Simulation summary

Calculations on TlBi₃Te₂I₆ [R3̄m] with r2SCAN+rVV10 yield a modulus of rigidity (G) of 6 GPa and a Young modulus of 15 GPa.